Computed values

We ran r2SCAN+rVV10 on one H2O molecule on free-standing graphene with a divacancy whose 4 rim atoms are replaced by O (activated complex for permeation) and found that its harmonic wavenumber of the guest with the sheet held still (7th highest mode) is 403 cm-1 and its imaginary wavenumber along the path with the sheet held still is 225 cm-1.